With r2SCAN meta-GGA, we obtain for an N dangling bond bonded to three Ga in the Al2SiO5/GaN(0001) interfacial region (1.1 Å into the GaN from interface 2, the N face, (000-1), of GaN against Al2SiO5, total charge +1, reaction: among the atoms of N-H + H on an anion, a step that breaks N-H, Al-O, O-H, O-Al, Al-O and Al-O and forms N-H, Al-O, O-Al, Al-O, O-Al and O-H) (remark: one path at one site in one model; an end point may not be fully relaxed; not checked against measurements) a FS energy vs. bare neutral DB, H2(g) and a hole at the GaN VB edge of -4.57 eV.